First-principles data

CaZrPd4Bi2 (R-3m), (0001) biaxial strain, ε = +1.5%
functional: PBE
DOS within ~0.2 eV of EF: 0.271 states/eV per atom